First-principles data

DFT-HSE06 predicts that hexagonal RbKNaAs in P6₃mc (using the RbKNaSb cell parameters) has a computed smallest direct gap of 0.407 eV and a median energy of the optical transitions of 2.434 eV.